formula & case & theory & shortest Br–Al separation, defect charge +2 [Å] & off-centre displacement of the Br atom at charge +2 [Å] & shortest Br–Al separation, defect charge +1 [Å] & off-centre displacement of the Br atom at charge +1 [Å] & shortest Br–Al separation, defect charge 0 [Å] & off-centre displacement of the Br atom at charge 0 [Å] \\
\hline
zinc blende AlAs & substitutional bromine on the arsenic site & DFT-HSE06 & 2.72 & 0.04 & 2.64 & 0.11 & 2.64 & 0.07 \\